DFT results

Crystal & System & Theory & Remark & BE(W 4f7/2) relative to the Fermi edge with single-line experimental calibration [eV] & W 4f7/2 relative binding energy (substrate line set to zero) [eV] \\
\hline
bare W(110) surface & surface W atom (bonded to 10 W, and to C of the adsorbate; level with the adsorbate-free surface's top heavy atom; one of 2 alike) beside intact adsorbed benzaldehyde, surface coverage 0.88 nm⁻² & PBEsol ΔSCF on r2SCAN+rVV10 geometries & its lab check passed, but had no case like this & 31.22 & -0.17 \\